{"formula": "amorphous Ta3N5", "case": "one He atom, at one cell's bottleneck, in a ring of 4 Ta and 4 N atoms, centred 1.84 Å from the nearest atom of the undisturbed glass, closest contact He to N 2.04 Å", "xc": "r2SCAN+rVV10", "remark": "a learned potential made the glass; bonds of the glass change", "length of the jump through the saddle point [angstrom]": 5.4, "maximum displacement of any glass atom between the initial and final states of the hop [angstrom]": 0.2, "saddle-point energy of that single hop relative to its higher-energy endpoint (lower-precision settings) [eV]": 0.90, "barrier height of that single hop above the lower of its two minima, at coarser numerical settings [eV]": 1.36}